gaseous CF3OCH3, name: methyl trifluoromethyl ether by ωB97M-V//ωB97X-D3(BJ) -> O 2p character of the added electron's orbital in the dissociated anion 53 %, C 2p character of the added electron's orbital in the dissociated anion 34 %, F 2p character of the added electron's orbital in the dissociated anion 12 %, excess-electron orbital RMS radius, dissociated anion 2.1 angstrom